Computed values

fluorine substituting for oxygen in amorphous indium gallium zinc oxide (In:Ga:Zn = 2:1:3), O site, original bond lengths Ga–O 1.86 Å, Zn–O 1.99 and 2.07 Å, In–O 2.24 Å
functional: HSE06 (relaxed in HSE06)
remark: a learned potential made the glass; not checked against measurements; one site in one model
Fermi level, counted upwards from the conduction band minimum, at which the ion takes two electrons and parts into a neutral O vacancy and a distant ion (charge +1): 0.00 eV

F on O's site in amorphous Ga-Zn oxide (Ga:Zn = 2:1), at an O site originally bonded to Ga at 1.85 Å, Ga at 1.90 Å, Ga at 1.90 Å
functional: HSE06 (relaxed in HSE06)
remark: a learned potential made the glass; not checked against measurements; one site in one model
Fermi level, counted upwards from the conduction band minimum, at which the ion takes two electrons and parts into a neutral O vacancy and a distant ion (charge +1): -0.12 eV

substitutional F at the O site in low-density amorphous InGaZnO4 (ρ = 5.24 g/cm³), at an O site with original bond lengths of 1.84 and 1.84 Å (Ga–O) and 2.04 Å (Zn–O)
functional: HISS
remark: a learned potential made the glass; not checked against measurements; one site in one model
Fermi level, counted upwards from the conduction band minimum, at which the ion takes two electrons and parts into a neutral O vacancy and a distant ion (charge +1): -0.08 eV

F_O defect in amorphous Ga2O3, at the position of a host O atom formerly bound to Ga (1.79 Å), Ga (1.86 Å) and Ga (1.98 Å)
functional: r²SCAN
remark: a learned potential made the glass; not checked against measurements; one site in one model
Fermi level, counted upwards from the conduction band minimum, at which the ion takes two electrons and parts into a neutral O vacancy and a distant ion (charge +1): -0.18 eV

F on O's site in amorphous Ga-Zn oxide (Ga:Zn = 1:1), mean over sites
functional: HISS
remark: a learned potential made the glass; not checked against measurements
Fermi level, counted upwards from the conduction band minimum, at which the ion takes two electrons and parts into a neutral O vacancy and a distant ion (charge +1): -0.26 eV

fluorine substituting for oxygen in amorphous indium gallium zinc oxide (In:Ga:Zn = 1:4:1), at the position of a host O atom formerly bound to Ga (1.80 Å), Ga (1.81 Å) and Ga (2.03 Å)
functional: HISS
remark: a learned potential made the glass; not checked against measurements; one site in one model
Fermi level, counted upwards from the conduction band minimum, at which the ion takes two electrons and parts into a neutral O vacancy and a distant ion (charge +1): -0.46 eV

F on O's site in amorphous In-Zn oxide (In:Zn = 1:2), at an O site originally bonded to Zn at 1.92 Å, Zn at 1.99 Å, Zn at 2.08 Å, In at 2.10 Å
functional: HSE06 (relaxed in HSE06)
remark: a learned potential made the glass; not checked against measurements; one site in one model
Fermi level, counted upwards from the conduction band minimum, at which the ion takes two electrons and parts into a neutral O vacancy and a distant ion (charge +1): 0.56 eV

F_O in amorphous In-Zn oxide (In:Zn = 1:3), site: O, original neighbors: In 2.08 Å, In 2.11 Å, Zn 2.15 Å, In 2.35 Å
functional: HSE06 (relaxed in HSE06)
remark: a learned potential made the glass; not checked against measurements; one site in one model
Fermi level, counted upwards from the conduction band minimum, at which the ion takes two electrons and parts into a neutral O vacancy and a distant ion (charge +1): 0.56 eV

F on O's site in amorphous In-Ga-Zn oxide (In:Ga:Zn = 1:2:1), at an O site originally bonded to Zn at 1.93 Å, Zn at 1.94 Å, Zn at 2.01 Å, Ga at 2.02 Å
functional: DD-PBE0
remark: a learned potential made the glass; not checked against measurements; one site in one model
Fermi level, counted upwards from the conduction band minimum, at which the ion takes two electrons and parts into a neutral O vacancy and a distant ion (charge +1): 0.30 eV